{"formula": "H_O in a-InGaSnZnO (In:Ga:Sn:Zn = 2:1:1:2)", "case": "Ga–H configuration (1.58 Å), 2.82 Å between H and the closest O, charge state q = -1", "xc": "r²SCAN", "remark": "a learned potential made the glass; this method's wavenumbers just missed their lab check", "highest harmonic wavenumber of H [cm^-1]": 1781, "net charge on H by Bader partitioning [e]": -0.45}
{"formula": "acid hydrolysis of the W–O bond in the WO3 cluster model WO2(OH)-OWO2OH by aqueous H3O⁺", "case": "hydrolysis reaction, 4 additional explicit waters, etchant concentration 1 mol/L", "xc": "r2SCAN-D4/SMD//B3LYP-D4", "remark": "this method missed its lab check; the vibrations don't confirm a saddle; includes the metal's uptake of water; the metal may hold too few waters; forms with a further bridge, which can be much lower, were left out", "relative Gibbs free energy of the W–O cleavage TS at 25 °C (separated reactants = 0) [kJ mol⁻¹]": 9.4}
{"formula": "amorphous In-Zn oxide (In:Zn = 1:2)", "case": "O atom (bonded to 2 In and 2 Zn; 3.55 Å from the defect) at an O vacancy (charge +2; the missing O was bonded to 2 In and 2 Zn; nearest metals In at 2.4 Å, In at 2.4 Å, Zn at 2.5 Å, Zn at 2.5 Å and Zn at 2.8 Å)", "xc": "r²SCAN", "remark": "such values missed their lab check; a learned potential made the glass; includes a lasting rearrangement of the glass", "¹⁷O quadrupolar coupling constant C_Q [MHz]": -2.30, "electric field gradient asymmetry parameter": 0.75}
{"formula": "gaseous trisilylamine (SiH3(NSi2H6))", "case": "N atom (bonded to 3 Si), isolated gas-phase molecule", "xc": "all-electron r2SCAN ΔSCF on r2SCAN+rVV10 geometries", "N 1s core-level shift with respect to N bound to 3 H atoms in gaseous NH3 [eV]": -1.68}
{"formula": "substitutional Ti on the Co site at the coincidence-site interface of Si-terminated CoSi2(111) and elemental Ru(0001)", "case": "solute coverage 1 atom per 0.86 nm², 7:13 coincidence cell, 5.2° rotation, Ru strained 2% and 2%", "xc": "PBEsol", "remark": "not checked against measurements; an idealized interface, with no sites tried inside the Ru", "segregation energy from its most stable form, off the lattice sites beside an empty Co site, in bulk CoSi2 (negative if bound) (most stable site) [eV]": -0.99}
{"formula": "ordered Hf0.5Zr0.5O2", "sg": "Pc", "case": "C incorporated on the O sublattice adjacent to C incorporated on the O sublattice (CO–CO), polar orthorhombic phase, Hf and Zr in alternate (001) planes, charge -1, spin 1/2, on the O site with 2 Hf and 2 Zr at a mean 2.19 Å and the O site with 2 Hf and 2 Zr at a mean 2.19 Å, about C1 symmetry, nucleus: Zr with 6 O at 2.04 to 2.76 Å and 2 C at 2.17 to 2.21 Å, 2.21 Å from the atom with the most spin", "xc": "HSE06", "remark": "hardly checked against measurements for such a metal; this charge is never the stable one; the isotropic part is numerically unsure by about 3 MHz; the isotropic part lacks core polarization", "isotropic hyperfine parameter a for zirconium-91 [MHz]": 10.1}
{"formula": "an O vacancy near the interface of orthorhombic HfO2(100) on amorphous SiO2", "case": "5.0 Å into the amorphous SiO2 from interface 1, total charge 0, reaction: Si-Si + H2 → Si-H + H-Si", "xc": "HISS + transition-state theory with a kT/h prefactor", "remark": "one path at one site in one model; may include a change elsewhere in the stack; not checked against measurements", "log10(k_f/s⁻¹) with zero-point energy correction at 125 °C": -16.3, "log10(k_f/s⁻¹) with zero-point energy correction at 400 °C": -4.1, "log10 of the reverse-reaction rate per second with zero-point vibrational energy correction, 125 °C": -24.0, "log10 of the reverse-reaction rate per second with zero-point vibrational energy correction, 400 °C": -8.7}
{"formula": "beta-Ga2O3", "sg": "C2/m", "case": "Mo incorporated on the Ga sublattice (MoGa), charge 0, spin 3/2, on the Ga site with 6 O at a mean 2.00 Å, about Cs symmetry, nucleus: Ga with 4 O at 1.82 to 1.86 Å, 3.4 Å from the atom with the most spin, mean of 2 alike", "xc": "HSE06", "remark": "the isotropic part lacks core polarization", "⁶⁹Ga A-tensor eigenvalue of least magnitude [MHz]": 16.9, "intermediate-magnitude principal value of the ⁶⁹Ga hyperfine tensor [MHz]": 17.1, "principal value of A(⁶⁹Ga) with the greatest magnitude [MHz]": 19.8}
{"formula": "gaseous HfF4(OH2)", "case": "name: aquatetrafluorohafnium", "xc": "G0W0@ωB97X-D3(BJ)//ωB97X-D3(BJ)", "remark": "not checked against measurements", "ionization energy of occupied level 7, counted from the highest, degenerate levels grouped [eV]": 21.3, "ionization energy of occupied level 8, counted from the highest, degenerate levels grouped [eV]": 34.8, "ionization energy of occupied level 9, counted from the highest, degenerate levels grouped [eV]": 35.7}
{"formula": "4H-SiC", "sg": "P63mc", "case": "P incorporated on the Si sublattice adjacent to P incorporated on the C sublattice (PSi–PC), 4H polytype, charge +1, spin 1/2, on the hexagonal site of C and the quasi-cubic site of Si, about Cs symmetry, nucleus: C with 4 Si at 1.88 to 1.89 Å, 4.49 Å from the atom with the most spin, mean of 2 alike", "xc": "HSE06", "remark": "this charge is never the stable one", "isotropic ¹³C hyperfine coupling constant [MHz]": 18.1, "dipolar part of the ¹³C hyperfine interaction, (A∥ − A_iso)/2 [MHz]": 0.73, "local spin population from Voronoi analysis [electrons]": 0.009, "spin-up minus spin-down s occupation in the atom's PAW sphere [electrons]": 0.003, "p-projected spin magnetization within the atom's PAW sphere [electrons]": 0.004}
{"formula": "regular Al-O bond near the interface of amorphous Al2O3 on SnO(001)", "case": "0.4 Å into the amorphous Al2O3 from interface 1, total charge 0, reaction: Al-O + HF → Al-F + H-O", "xc": "RPBE", "remark": "one path at one site in one model; the bonds that change differ from those named; an end point may not be fully relaxed; may include a change elsewhere in the stack; more than one step, with one saddle converged; the path dips below its start; HSE06 and r2SCAN have different tops; not checked against measurements", "activation barrier in the forward direction [eV]": 0.45}
{"formula": "amorphous Ga-Zn-O with Ga:Zn = 1:2", "case": "O atom (bonded to 2 Ga and 1 Zn; 3.01 Å from the defect) at interstitial H (charge -1; as H on metal; nearest metals Zn at 1.6 Å, Zn at 1.8 Å, Ga at 3.2 Å, Ga at 3.4 Å and Zn at 3.5 Å)", "xc": "LAK on r2SCAN geometries", "remark": "such values missed their lab check; a learned potential made the glass; usually not the lowest form at this charge; includes a lasting rearrangement of the glass", "¹⁷O quadrupolar coupling constant C_Q [MHz]": 4.58}
{"formula": "diamond cubic Si", "sg": "Fd-3m", "case": "Bi–vacancy pair (E center) (VSi–BiSi), charge -1, spin 1, about C3v symmetry, nucleus: Si with 4 Si at 2.36 Å, 3.91 Å from the atom with the most spin, mean of 3 alike", "xc": "PBEsol on HSE06 geometries", "remark": "the isotropic part lacks core polarization", "isotropic hyperfine constant a(²⁹Si) [MHz]": -9.01, "²⁹Si anisotropic HFCC A_aniso (A∥ = A_iso + 2A_aniso) [MHz]": -1.32}
{"formula": "monoclinic HfO2", "case": "N incorporated on the O sublattice adjacent to N incorporated on the O sublattice (NO–NO), O sites with 4 Hf ligands, mean bond length 2.20 Å, and 4 Hf ligands, mean bond length 2.20 Å, net spin moment 0 μB when the charge is 0 and 1 μB when it is -1, metastable geometry at charge 0", "xc": "HISS", "remark": "one charge is never the lowest (negative U)", "ΔQ (0/-1) [amu^½ Å]": 4.79, "maximum displacement of any atom between the q = 0 and q = -1 geometries [Å]": 0.44}
{"formula": "TiSi2", "sg": "Fddd", "case": "free-standing 1.57 nm diameter [100] nanowire, with a the shortest axis and c the longest, 66 atoms per repeat, as Ti22Si44", "xc": "r²SCAN", "fraction of bulk bonds broken in the ideal cut (bond cutoff 3.06 Å) [%]": 16, "proportion of under-coordinated atoms in the unrelaxed, as-cut geometry [%]": 50}
{"formula": "the gas-phase protolysis RuCl4 + N2H4 → Ru(NH2NH)Cl3 + HCl", "xc": "ωB97M-V//ωB97X-D3(BJ)", "remark": "this method missed its lab check on activation energies; the saddle lies below the separated products; a ground state's spin is unsure", "H(TS) − H(separated reactants) at 298 K on the triplet (S = 1) surface [kJ mol⁻¹]": -64.2}
{"formula": "Ir(111) (clean surface)", "case": "Cl atom (bonded to W, and to Ir of the surface; Cl-W 2.40 Å, Cl-surface Ir 2.40 Å; one of 2 alike) of intact adsorbed WCl5, 0.98 nm⁻² coverage", "xc": "r2SCAN ΔSCF on r2SCAN+rVV10 geometries", "remark": "not checked against measurements", "BE(Cl 2p3/2) + Φ(adsorbate-free surface) − BE(Cl 2p3/2, Cl bonded to H in HCl gas) [eV]": -3.36, "Cl 2p3/2 BE shift, initial-state part (adsorbate-free surface WF added, reference: Cl bonded to H in gas-phase HCl) [eV]": 1.03, "Cl 2p3/2 BE shift due to final-state effects, referenced to Cl bound to H in HCl vapor (WF of the adsorbate-free surface added to the BE) [eV]": -4.39}
{"formula": "adsorbed Cu monomer on a pseudomorphic Ti double layer on Ta(110)", "xc": "transition-state theory on RPBE with PBEsol's prefactor", "remark": "not checked against measurements; the added element's arrangement is assumed", "adatom hop rate per path along the easy diffusion direction at 25 °C [s⁻¹]": 1.3e+09, "adatom hop rate per path along the easy diffusion direction at 100 °C [s⁻¹]": 5.4e+09, "adatom hop rate per path along the easy diffusion direction at 250 °C [s⁻¹]": 2.9e+10}
{"formula": "first-order saddle point on the gas-phase ligand-exchange pathway from SiHCl3 + BBr3 to SiHBrCl2 + BBr2Cl", "case": "on the singlet potential energy surface", "xc": "ωB97X-D3(BJ)", "absolute value of the imaginary frequency [cm^-1]": 122, "sum of Hirshfeld atomic charges Σq over the fragment from reactant 1 [e]": 0.12}
{"formula": "bulk solid phase of MgF2", "sg": "P42/mnm", "case": "etch reaction MgF2(s) + 2 CH3COOH(g) → Mg(CH3COO)2(g) + 2 HF(g)", "xc": "r2SCAN+rVV10", "overall reaction energy per removed atom [eV]": 3.44}
{"formula": "hexagonal GaN", "case": "interstitial Mo (Mo_i), charge +1, spin 1/2, about C3v symmetry, nucleus: Ga with 4 N at 1.92 to 1.95 Å, 4.13 Å from the atom with the most spin, mean of 3 alike", "xc": "r2SCAN on HSE06 geometries", "remark": "the isotropic part lacks core polarization; in a test radical the isotropic part was over 25% off the all-electron value", "gallium-69 contact hyperfine constant [MHz]": -8.41, "b(⁶⁹Ga) (axial hf term, A∥ = a + 2b) [MHz]": 0.86}
{"formula": "Langmuir–Hinshelwood reaction between C6H6* and O* giving cyclo[CCHCHCHCHCH]* and OH* on Rh(100)", "xc": "optB88-vdW//rev-vdW-DF2", "remark": "the same calculation in rev-vdW-DF2 missed its lab check", "activation barrier from reactants adsorbed at infinite separation [eV]": 1.31}
{"formula": "gas-phase dissociative electron attachment e⁻ + Y(NMe2)2(OH) → Y(NMe2)2 + OH⁻", "xc": "ωB97M-V//ωB97X-D3(BJ)", "remark": "not checked against measurements", "E_th (thermochemical, 0 K) [eV]": 3.74}
{"formula": "BCl3 on rutile GeO2(110) with a fluorinated surface of 5.6 terminal and 5.6 bridging F per nm²", "case": "coverage 0.93 per nm², reacted: split into BFCl2 (with F from the surface, unbound) and Cl (on Ge), 1 B-Cl bond opened", "xc": "rev-vdW-DF2//r2SCAN+rVV10", "remark": "not checked against measurements; depends on the slab's thickness; other products may be lower", "reactive adsorption energy from the gas (negative if exothermic) [eV]": -0.73}